DFT results

Mn<sub>2</sub>Fe<sub>3</sub>PtNi<sub>4</sub> (P4mm) by MACE-MPA-0 (machine-learned potential) → energy of formation -0.06 eV per atom
Fe3Co2Pd (P4/mmm) by DFT-LDA (remark: doubtful: it includes the strain energy of another functional's geometry) → energy of formation 0.08 eV per atom
Mn4Sn4O13 (F-43m) by PBE+U → energy of formation -1.72 eV per atom
CuScSn<sub>2</sub>O<sub>6</sub> (Amm2) by SevenNet-0 (machine-learned potential) → energy of formation -1.58 eV per atom
HgSiNBi (P3m1) by DFT (PBE) → energy of formation 0.48 eV per atom
YLu<sub>2</sub>F<sub>9</sub> (P-3m1) by SevenNet-l3i5 (machine-learned potential) → energy of formation -4.15 eV per atom
SrSiSb (R3) by r2SCAN meta-GGA (remark: doubtful: it includes the strain energy of another functional's geometry) → energy of formation -0.41 eV per atom
HfTi<sub>2</sub>NbO<sub>8</sub> (Cmmm) by DFT (PBEsol) → energy of formation -3.13 eV per atom